DFT results

- SnGeO4 (I41md): r2SCAN meta-GGA magnetic moment per atom 0.00 μB per atom
- HgPd6Te2 (I-4m2, No. 119): r²SCAN+rVV10 enthalpy of formation -0.24 eV atom⁻¹